Calculated properties

| Compound | Symmetry | Case | Method | Remark | Result |
|---|---|---|---|---|---|
| HoPS | #62 | temp. 600 K | r2SCAN | - | frequency below which heat is carried in 100 nm grains (50%) 77 cm-1; frequency below which heat is carried in 100 nm grains (90%) 185 cm-1 |
| Na5VO5 | #57 | - | HSE06 | - | electronic permittivity 2.71; refractive index 1.65; birefringence 0.016; reflectance below the gap 0.060; electronic polarisability 13.0 Å³ per formula unit |
| GaPSe3S | P1 | - | r²SCAN+rVV10 and r²SCAN | signs depend on the cell's orientation | piezoelectric strain coefficient (d21) 0.4 pC/N; piezoelectric strain coefficient (d22) -0.6 pC/N; piezoelectric strain coefficient (d23) 0.2 pC/N; piezoelectric strain coefficient (d24) 0.2 pC/N; piezoelectric strain coefficient (d25) -2.4 pC/N; piezoelectric strain coefficient (d26) 0.1 pC/N |
| Ca3BiAs | Pmmn | - | r²SCAN+rVV10 | - | rms displacement at 298 K (Ca, a) 0.110 Å; rms displacement at 298 K (Ca, b) 0.151 Å; rms displacement at 298 K (Ca, c) 0.113 Å; rms displacement at 298 K (Bi, a) 0.088 Å; rms displacement at 298 K (Bi, b) 0.129 Å; rms displacement at 298 K (Bi, c) 0.113 Å |
| AuF2 | #71 | temp. 300 K | r²SCAN+rVV10 | - | cubic forces at classical thermal displacements percent of harmonic 24; four phonon percent of heat carrying phonons scattering 16; tunnelling percent of conductivity 2 |
| ordered Mg0.5Zn0.5S | #26 | - | r2SCAN | - | mean phonon frequency (Mg) 264 cm-1; mean phonon frequency (Zn) 145 cm-1; mean phonon frequency (S) 255 cm-1 |
| spinel Y2MgS4 | - | - | r2SCAN | - | rms displacement along one axis at 0 K (Y) 0.041 Å; rms displacement along one axis at 0 K (Mg) 0.059 Å; rms displacement along one axis at 0 K (S) 0.052 Å |
| P2TeS6 | R3 | - | r²SCAN+rVV10 | without LO-TO splitting | highest zone-center phonon frequency 568 cm-1 |
| La2CrO2Se2 | #2 | - | r²SCAN and HSE06 | - | static dielectric constant 20.4 |
| BaSrMgBi2 | #36 | - | r²SCAN and r²SCAN+rVV10 | - | refractive indices for light polarised (along a) 3.227; refractive indices for light polarised (along b) 3.195; refractive indices for light polarised (along c) 3.180 |
| SrCa8Sb6 | #148 | - | r²SCAN with spin–orbit coupling | - | undoped Seebeck coefficient (900 K) 105 μV/K |
| PbFCl-type BaIF | - | - | r²SCAN+rVV10 | without LO-TO splitting | highest zone-center phonon frequency 252 cm-1 |
| MgBeTe2 | #115 | n-type carriers | r²SCAN with spin–orbit coupling | - | highest power factor over relaxation time (with a coefficient of at least 100 microvolt per K, 600 K) 32 ×10¹⁰ W/(m K² s) |
| Au7P10I | #162 | n-type carriers | r²SCAN with spin–orbit coupling | The undoped crystal's own electrons and holes change the coefficient by 10 μV/K or more up to 10¹⁸ per cm³ at 600 K and up to 10¹⁹ at 900 K, and the second set's often at heavier doping and lower temperature too. Those values hang on the gap, and on giving electrons and holes the same relaxation time. r2SCAN usually makes a gap too narrow. HSE06 gives these bands a gap of 0.83 eV | Seebeck coefficient at 600 K (doping 1e+18 per cm³) -412 μV/K; Seebeck coefficient at 600 K (doping 1e+19 per cm³) -283 μV/K; Seebeck coefficient at 600 K (doping 1e+20 per cm³) -118 μV/K |
| KAs4O6Br | #191 | hole carriers | r²SCAN with spin–orbit coupling | - | Seebeck coefficient at 900 K (doping 1e+18 per cm³) 740 μV/K; Seebeck coefficient at 900 K (doping 1e+19 per cm³) 542 μV/K; Seebeck coefficient at 900 K (doping 1e+20 per cm³) 344 μV/K; Seebeck coefficient at 900 K (doping 1e+21 per cm³) 148 μV/K |
| orthorhombic MgSnN2 | - | n-type carriers | r²SCAN with spin–orbit coupling | - | Seebeck coefficient at 300 K (doping 1e+18 per cm³) -278 μV/K; Seebeck coefficient at 300 K (doping 1e+19 per cm³) -110 μV/K; Seebeck coefficient at 300 K (doping 1e+20 per cm³) -30 μV/K |
| Ba2FeInO5 | #74 | - | r²SCAN+U | - | highest phonon frequency 771 cm-1; highest longitudinal phonon frequency at gamma 768 cm-1; mean phonon frequency 270 cm-1; Debye temperature of the mean phonon frequency 517 K; widest phonon gap 6 cm-1; zero point energy 50.1 meV/atom |
| Ca4BiSbO | #107 | - | r²SCAN+rVV10 and r²SCAN | - | mean longitudinal polar phonon 29 meV |
| CaMg2Sb2 | #164 | - | r²SCAN with spin–orbit coupling | The undoped crystal's own electrons and holes change the coefficient by 10 μV/K or more up to 10¹⁸ per cm³ at 900 K, and the second set's often at heavier doping and lower temperature too. Those values hang on the gap, and on giving electrons and holes the same relaxation time. r2SCAN usually makes a gap too narrow. HSE06 gives these bands a gap of 1.14 eV | undoped Seebeck coefficient with scattering by density of states (600 K) 507 μV/K; undoped Seebeck coefficient with scattering by density of states (900 K) 276 μV/K |
| Cd2GeSiP4 | I-4 | holes | HSE06 with spin–orbit coupling | - | Seebeck coefficient at 600 K (doping 1e+18 per cm³) 609 μV/K; Seebeck coefficient at 600 K (doping 1e+19 per cm³) 415 μV/K; Seebeck coefficient at 600 K (doping 1e+20 per cm³) 243 μV/K; Seebeck coefficient at 600 K (doping 1e+21 per cm³) 113 μV/K |
| BaCuScTe2Se | Cmcm | - | r²SCAN+rVV10 | without LO-TO splitting | highest zone-center phonon frequency 232 cm-1 |
| C4H6CdO2S4 | C2/c | - | r²SCAN+rVV10 | - | highest phonon frequency 3154 cm-1; mean phonon frequency 898 cm-1; Debye temperature of the mean phonon frequency 1722 K; widest phonon gap 1540 cm-1; zero point energy 166.9 meV/atom; isochoric specific heat at 298 K 0.675 J/(g K) |
| ZrS3 | #11 | n-type carriers | r²SCAN with spin–orbit coupling | - | Seebeck coefficient at 900 K (doping 1e+18 per cm³) -660 μV/K; Seebeck coefficient at 900 K (doping 1e+19 per cm³) -463 μV/K; Seebeck coefficient at 900 K (doping 1e+20 per cm³) -269 μV/K; Seebeck coefficient at 900 K (doping 1e+21 per cm³) -124 μV/K |
| Ag2In2TeS3 | C2 | holes | r²SCAN with spin–orbit coupling | The undoped crystal's own electrons and holes change the coefficient by 10 μV/K or more up to 10¹⁹ per cm³ at 900 K, and the second set's often at heavier doping and lower temperature too. Those values hang on the gap, and on giving electrons and holes the same relaxation time. r2SCAN usually makes a gap too narrow. HSE06 gives these bands a gap of 1.29 eV | highest power factor over relaxation time (with a coefficient of at least 100 microvolt per K, 300 K) 8.2 ×10¹⁰ W/(m K² s) |
| pseudowollastonite-type SrGeO3 | - | n-type carriers | r²SCAN with spin–orbit coupling | - | highest power factor over relaxation time (300 K) 2.8 ×10¹⁰ W/(m K² s); highest power factor over relaxation time (600 K) 7.6 ×10¹⁰ W/(m K² s); highest power factor over relaxation time (900 K) 14 ×10¹⁰ W/(m K² s) |
| ordered Sr0.5Ca0.5TiGeO5 | #4 | - | r2SCAN | - | rms displacement at 298 K (O, a) 0.087 Å; rms displacement at 298 K (O, b) 0.081 Å; rms displacement at 298 K (O, c) 0.090 Å |
| ZnSn2O5 | #63 | - | r²SCAN with spin–orbit coupling | - | undoped carriers of each sign (900 K) 4.2e+15 per cm³ |
| Y2MnSnO6 | #146 | temp. 600 K | r²SCAN+U | - | median free path (heat carriers) 24 nm; median speed (heat carriers) 3.0 km/s; median lifetime (heat carriers) 6.6 ps |
| CuAlCr4S8 | #216 | - | r2SCAN | - | formation energy -1.07 eV/atom |
| YAgSe2 | #19 | - | r²SCAN with spin–orbit coupling | - | undoped conductivity over relaxation time (a, 900 K) 0.00053 ×10¹⁸ per Ω m s; undoped conductivity over relaxation time (b, 900 K) 0.00039 ×10¹⁸ per Ω m s; undoped conductivity over relaxation time (c, 900 K) 0.00023 ×10¹⁸ per Ω m s |
| NaVF4 | #14 | temp. 300 K | r²SCAN+U | - | lattice thermal conductivity 1.9 W/(m K); isotopically pure lattice thermal conductivity 1.9 W/(m K); lattice thermal conductivity in 100 nm grains 1.8 W/(m K); lattice thermal diffusivity 0.72 mm²/s; isochoric heat capacity 2.72 MJ/(m³ K); heat capacity weighted anharmonic linewidth percent of frequency 4.6 |
| BaSr2Bi2 | #164 | n-type carriers | HSE06 with spin–orbit coupling | - | Seebeck coefficient at 300 K (doping 1e+18 per cm³) -236 μV/K; Seebeck coefficient at 300 K (doping 1e+19 per cm³) -117 μV/K; Seebeck coefficient at 300 K (doping 1e+20 per cm³) -106 μV/K; Seebeck coefficient at 300 K (doping 1e+21 per cm³) -47 μV/K |